Calculated properties

Formula, System, Functional, Result
ZnO (zinc oxide), "Mo_Zn center, charge +4", r2SCAN, Mo–O distance to the 4 nearest O neighbors 1.79 Å
corundum-type gallium oxide, "Mo_Ga center, charge +3", r2SCAN, Mo–O distance to the 3 nearest O neighbors 1.81 Å; stretching force constant between molybdenum and each of its 3 nearest oxygen atoms 20.4 eV/Å²; distance from Mo to each of its 4th through 6th closest O neighbors 2.04 Å; Mo–O stretching force constant for the 4th to 6th nearest O atoms 4.3 eV/Å²